Calculated properties

W on Te's site in α-TeO2 (space group P41212) was studied in DD-RSH-CAM (remark: a further charge may be stable), where its most positive stable charge state equals 2 e and its lowest charge state that is stable equals 0.00 e.
Within HSE, Si substituting for Ga in zinc-blende GaAs (space group F-43m, No. 216) (remark: this method missed its lab check) is found to have a most positive stable charge state of 1 e and a lowest charge state that is stable of 0.00 e.
Within DD-RSH-CAM, Al substituting for As in monoclinic As2Se3 (4e Wyckoff site, 3 Se neighbours, mean distance 2.42 Å) (remark: a further charge may be stable; a charge may not be stable) is found to have a most positive stable charge state of 0.00 e.
Within DD-RSH-CAM, Ge substituting for Sb in rhombohedral Sb2Te3 (space group R-3m, No. 166) (remark: this method missed its lab check) is found to have a most positive stable charge state of 0.00 e and a lowest charge state that is stable of -1 e.
Within DD-RSH-CAM, Hf substituting for Zn in zinc-blende ZnSe is found to have a most positive stable charge state of 2 e and a lowest charge state that is stable of 0.00 e.
Within HSE, F at an interstitial site in Ge-I (remark: a charge may not be stable; a lower state may be missing; a further charge may be stable; this method missed its lab check) is found to have a most positive stable charge state of 1 e and a lowest charge state that is stable of -1 e.
P on O's site in monoclinic ZrO2 (space group P21/c) (on the 4e site with 3 Zr + 1 O neighbours at a mean 2.21 Å) was studied in HSE (remark: a further charge may be stable; not checked against measurements), where its most positive stable charge state equals 5 e and its lowest charge state that is stable equals -1 e.
Vanadium substituting for Ca in CaF2 (space group Fm-3m, No. 225) was studied in HSE (remark: the carriers may be the host's own; a charge may not be stable; this method missed its lab check), where its most positive stable charge state equals 3 e.
N substituting for Sb in cubic GaSb was studied in r2SCAN+rVV10 with HSE06 band edges (remark: a lower state may be missing; a further charge may be stable), where its most positive stable charge state equals 0.00 e.
Vanadium (V, which isn't a vacancy) on W's site in 2H-WS2 (space group P63/mmc) was studied in HSE (remark: this method missed its lab check), where its most positive stable charge state equals 0.00 e and its lowest charge state that is stable equals -1 e.
La on C's site in 3C-SiC (space group F-43m) was studied in HSE (remark: a charge may not be stable; not checked against measurements), where its most positive stable charge state equals 5 e.
Within r2SCAN+rVV10 with HSE06 band edges, C on W's site in 2H-WSe2 (space group P63/mmc) (remark: a charge may not be stable) is found to have a most positive stable charge state of 1 e.
B substituting for Mg in rutile MgF2 (space group P42/mnm, No. 136) was studied in HSE (remark: a further charge may be stable; this method missed its lab check), where its most positive stable charge state equals 1 e and its lowest charge state that is stable equals -1 e.
La substituting for Li in rhombohedral LiNbO3 (space group R3c, No. 161) was studied in DD-RSH-CAM (remark: the carriers may be the host's own; a charge may not be stable; a further charge may be stable), where its most positive stable charge state equals 3 e.
H at an interstitial site in HfZrO4 (space group P-1, No. 2) (ordered phase of the alloy) was studied in DD-RSH-CAM (remark: a lower state may be missing; this method missed its lab check), where its most positive stable charge state equals 1 e and its lowest charge state that is stable equals -1 e.
P substituting for Si in alpha-quartz SiO2 (space group P3221, No. 154) was studied in HSE (remark: this method missed its lab check), where its most positive stable charge state equals 1 e and its lowest charge state that is stable equals -1 e.
Within DD-RSH-CAM, W on Zr's site in Pb2ZrTiO6 (space group R3m) (remark: a further charge may be stable) is found to have a most positive stable charge state of 2 e and a lowest charge state that is stable of 0.00 e.
Within HSE, H at an interstitial site in cubic Y2O3 (remark: a lower state may be missing) is found to have a most positive stable charge state of 1 e and a lowest charge state that is stable of -1 e.
Within HSE, Si at an interstitial site in tetragonal SnO (remark: a lower state may be missing; this method missed its lab check) is found to have a most positive stable charge state of 1 e and a lowest charge state that is stable of 0.00 e.
Au substituting for Si in alpha-Si3N4 (space group P31c, No. 159) (Wyckoff position 6c, coordinated by 4 N at an average distance of 1.74 Å) was studied in r2SCAN with HSE06 band edges (remark: a charge may not be stable; the carriers may be the host's own), where its most positive stable charge state equals 2 e.
Within DD-RSH-CAM, Y substituting for Zn in zinc-blende ZnTe (remark: the carriers may be the host's own; this method missed its lab check) is found to have a most positive stable charge state of 1 e.
Na at an interstitial site in ferroelectric LiTaO3 (space group R3c, No. 161) was studied in HSE (remark: a lower state may be missing; the guest may have taken a host atom's site; a further charge may be stable; this method missed its lab check), where its most positive stable charge state equals 1 e.
Within r2SCAN with HSE06 band edges, Au at an interstitial site in B-Ta2O5 (remark: a further charge may be stable; a lower state may be missing) is found to have a most positive stable charge state of 5 e and a lowest charge state that is stable of 1 e.
Within DD-RSH-CAM, Mg substituting for Cu in cuprite Cu2O (remark: a further charge may be stable; this method missed its lab check) is found to have a most positive stable charge state of 1 e and a lowest charge state that is stable of 0.00 e.
Within DD-RSH-CAM, interstitial C in GaAl7N8 (space group Cm) (an ordered alloy) (remark: a lower state may be missing; this method missed its lab check) is found to have a most positive stable charge state of 4 e and a lowest charge state that is stable of -2 e.
Within HSE, Ce substituting for Al in wurtzite AlN (remark: not checked against measurements) is found to have a most positive stable charge state of 1 e and a lowest charge state that is stable of 0.00 e.
C at an interstitial site in c-BN was studied in HSE (remark: a lower state may be missing; this method missed its lab check), where its most positive stable charge state equals 2 e and its lowest charge state that is stable equals -2 e.
B substituting for Si in zinc-blende GeSi (space group F-43m, No. 216) was studied in HSE (remark: not checked against measurements), where its most positive stable charge state equals 0.00 e and its lowest charge state that is stable equals -1 e.
Pt substituting for In in zinc-blende InP (space group F-43m, No. 216) was studied in r2SCAN+rVV10 with HSE06 band edges (remark: a further charge may be stable), where its most positive stable charge state equals 1 e.
Zn at an interstitial site in cubic CdS (space group F-43m, No. 216) was studied in r2SCAN with HSE06 band edges (remark: a further charge may be stable; a lower state may be missing), where its most positive stable charge state equals 2 e and its lowest charge state that is stable equals 0.00 e.
Within DD-RSH-CAM, Fe substituting for In in zinc-blende InAs (remark: this method missed its lab check) is found to have a most positive stable charge state of 0.00 e and a lowest charge state that is stable of -1 e.
Ge on Ce's site in ceria (CeO2) (space group Fm-3m) was studied in r2SCAN with HSE06 band edges (remark: a further charge may be stable), where its most positive stable charge state equals 4 e and its lowest charge state that is stable equals 0.00 e.